compound & symmetry & system & method & remark & surface energy [J/m²] & observed \\
\hline
C14 zirconium dialuminide & P6$_{3}$/mmc & (10$\bar{1}$0) facet, 4.6 Å film & r2SCAN & - & 1.77 & - \\
hcp Cu & P63/mmc & (0001) surface, 8.4 Å film & r2SCAN & doubtful: it includes the strain energy of another functional's geometry & 1.52 & Cu (Fm-3m): mean surface energy 1.65 J/m² \\
AlBN$_{2}$ & P3m1 & (11$\bar{2}$0) facet, 5.7 Å film & LAK & doubtful: it includes the strain energy of another functional's geometry & 0.61 & - \\
lutetia & P$\bar{3}$m1 & (0001) facet, 16.9 Å film & r2SCAN & doubtful: it includes the strain energy of another functional's geometry & 0.91 & - \\
LaNi$_{2}$Ge$_{2}$ & I4/mmm & (100) facet, 6.2 Å film & PET-MAD-S 1.6 (machine-learned potential) & - & 1.37 & - \\
hexagonal close-packed rhodium metal & - & (10$\bar{1}$1) facet, 8.2 Å film & PET-OMat-S (machine-learned potential) & - & 2.11 & - \\
WC-type molybdenum mononitride & - & (11$\bar{2}$0) facet, 8.5 Å film & PBEsol & - & 2.24 & - \\
MnP-type nickel monosilicide & - & (100) facet, 10.1 Å film & MACE-MPA-0 (machine-learned potential) & - & 2.04 & - \\
TiTaNbC3 & I4mm & (110) surface, 4.4 Å film & LDA & doubtful: it includes the strain energy of another functional's geometry & 2.28 & - \\
PtBi2 & I4/mmm & (100) surface, 5.1 Å film & PBEsol & - & 0.80 & - \\
ordered In$_{0.2}$Ga$_{0.4}$Al$_{0.4}$As & Cm & (010) facet, 6.2 Å film & r2SCAN & doubtful: it includes the strain energy of another functional's geometry & 0.78 & - \\
SnSiO4 & P-421m & (100) surface, 8.9 Å film & PBEsol & - & 1.07 & - \\
HfSiC2 & R3m & (11-20) surface, 8.3 Å film & PBE & - & 1.45 & - \\
TiNbSi$_{4}$ & F222 & (110) facet, 8.3 Å film & PBEsol & - & 2.65 & - \\
NiAs-type SnCu & P63/mmc & (10-10) surface, 14.3 Å film & MACE-MPA-0 (machine-learned potential) & - & 0.63 & - \\
Cd2SSe & P3m1 & (11-20) surface, 6.3 Å film & PET-MAD-S 1.6 (machine-learned potential) & - & 0.39 & - \\
RbFeCl₃ & P6₃/mmc, hexagonal & (101̄0) facet, 12.2 Å film & r²SCAN+rVV10 & - & 0.19 & - \\
hcp Ag & P63/mmc & (0001) surface, 4.7 Å film & SevenNet-0 (machine-learned potential) & - & 0.77 & Ag (Fm-3m): mean surface energy 1.13 J/m² (solid-vapor) \\
cubic gallium nitride & - & (110) facet, 9.7 Å film & vdW-DF-cx & doubtful: it includes the strain energy of another functional's geometry & 2.05 & - \\
CsCl-type thallium(I) iodide & - & (110) facet, 5.9 Å film & r2SCAN & - & 0.12 & - \\
SnSi3C2Ge2 & P3m1 & (11-20) surface, 7.3 Å film & PBE & - & 0.72 & - \\
TaNb4Ru5 & C2/m & (100) surface, 6.6 Å film & SevenNet-0 (machine-learned potential) & - & 1.66 & - \\
Ga$_{2}$AlP$_{3}$ & P3m1 & (11$\bar{2}$0) facet, 5.8 Å film & LDA & doubtful: it includes the strain energy of another functional's geometry & 1.09 & - \\
zirconium nitride & P6$_{3}$/mmc & (10$\bar{1}$0) facet, 5.5 Å film & PBE+rVV10L & doubtful: it includes the strain energy of another functional's geometry & 1.75 & - \\